adsorbate-free Ru(0001), surface Ru atom (bonded to 9 Ru, and to I of the adsorbate; level with the adsorbate-free surface's top heavy atom; one of 11 alike) beside reacted SiI4 (split into Si (on Ru) and 4 × I (on Ru)), adsorbed at a surface density of 0.99 × 10¹⁴ per cm² by r2SCAN on r2SCAN+rVV10 geometries (remark: other products may be lower) => Bader charge of Ru (ground state) 0.02 e, Bader charge of Ru (with the core hole, counting its charge) -0.26 e, range of the initial-state Ru 3d5/2 shifts over the like atoms (highest less lowest) 0.11 eV